First-principles data

[r2SCAN+rVV10] freestanding Hf0.5Zr0.5O2 membrane with (111) faces and 2 cation layers, derived from the polar oIII polymorph (Pca2_1), [001] polar axis, Hf and Zr on alternating atomic planes, pristine surfaces (remark: not checked against measurements; includes the effect of the field from its faces' net charge): excess stress per surface in the direction of the 7.14 Å cell edge (positive values tensile) = 3.74 N/m, half the slab's total excess 2D stress perpendicular to the 7.14 Å lattice vector (tensile positive) = 3.55 N/m, absolute excess shear stress per surface along the 7.14 Å lattice vector = 0.13 N/m